Calculations on Li2Ga (Cmcm) (r2SCAN structure, axes c < a < b) with LAK + Boltzmann transport with a constant mean free path (remark: the same calculation in r2SCAN missed its lab check; a component's sign depends on the scattering that is assumed) yield an ordinary low-field Hall coefficient R$_H$ for B ∥ a at 295 K (negative for electrons) of 3.21 ×10⁻¹⁰ m³/C, an ordinary Hall effect (OHE) coefficient in a weak b-axis magnetic field at 295 K (negative for electrons) of 1.63 ×10⁻¹⁰ m³/C, an ordinary Hall coefficient R$_0$ in the low-field limit (T = 295 K, H ∥ c, negative for electrons) of -0.327 ×10⁻¹⁰ m³/C and a direction-averaged ordinary low-field Hall coefficient R$_H$ at 295 K (negative for electrons) of 1.50 ×10⁻¹⁰ m³/C.